Computed values

HSE06 run on Hf₂GeN (P6₃/mmc), biaxial ε_∥ = -1.2%, (0001) plane finished: calculated energy gap = 0.00 eV
HSE06 run on In2Ga3AlP2As4 (P1) finished: calculated energy gap = 1.41 eV
vdW-DF-cx run on CuC₂NH₂Br (P1̄), +2.4% (010) biaxial strain, out-of-plane dimension fixed finished: calculated energy gap = 0.90 eV
r²SCAN run on Cu2HgGeS2Se2 (Fmm2), on the lattice of Cu2HgSnS2Se2 (remark: doubtful: the gap is so narrow that the bands may be crossed or inverted) finished: calculated energy gap = 0.08 eV
optB88-vdW run on MgZnCdSe₂Te (P1) finished: calculated energy gap = 1.16 eV
HISS run on YRhC₂ (Amm2) finished: calculated energy gap = 0.00 eV
PBE0 run on ordered LiAlSi₀.₅Ge₀.₅ (P4̄m2) finished: calculated energy gap = 0.91 eV
HSE06 run on Mg₂PbGeN₄ (Pmn2₁), using the Mg₂SnGeN₄ cell parameters finished: calculated energy gap = 2.05 eV
LDA run on Mg₂SiO₄ (I4̄2d) finished: calculated energy gap = 4.86 eV [expt.: Mg2SiO4 (forsterite, Pnma): band gap = 8.7 eV (300 K, normal-incidence specular reflectance)]
MVS run on CaSr3S4 (P4/mmm), +3% biaxial strain in the (100) plane finished: calculated energy gap = 3.08 eV
DSH+SOC run on ordered LiCl₀.₇₅Br₀.₂₅ (Pm3̄m), biaxial ε_∥ = -1.2%, (001) plane finished: calculated energy gap = 8.95 eV
OFR2 run on Mg2Pd2Al (C2/m) finished: calculated energy gap = 0.00 eV
HSE06 run on Cs₂RbAlCl₆ (Fm3̄m) finished: calculated energy gap = 6.07 eV
PBEsol+DMFT run on TiNbN (P4/nmm) finished: calculated energy gap = 0.00 eV
HSE06 run on La₂In₃Ge (Pmm2) finished: calculated energy gap = 0.00 eV
r2SCAN+D3(BJ)-ATM run on CaAu₃Al₂ (P6/mmm) finished: calculated energy gap = 0.00 eV
r²SCAN run on ZnTe (F4̄3m), applied [001]–[110] shear of +6.75% finished: calculated energy gap = 1.53 eV [expt.: unstrained ZnTe (sphalerite, F-43m): band gap = 2.25 eV (at Γ)]
HSE12s run on Cs2Rb2TlBr5 (C2) finished: calculated energy gap = 4.71 eV
mBEEF run on Y₃PdCd₂ (P4/mmm) finished: calculated energy gap = 0.00 eV
optB88-vdW run on NiCu₂ (P3̄m1) finished: calculated energy gap = 0.00 eV
r2SCAN+rVV10 run on Si₃CGe₂ (I4̄m2), -2.4% uniaxial deformation along [110] finished: calculated energy gap = 0.00 eV
optB88-vdW run on ordered W₀.₅Mo₀.₅Ru (Pmmm) finished: calculated energy gap = 0.00 eV
HSE06 run on Co4Ga3Ge (P4/mmm) finished: calculated energy gap = 0.00 eV
DD-RSH-CAM run on La2SeSAt2 (Cm) finished: calculated energy gap = 3.53 eV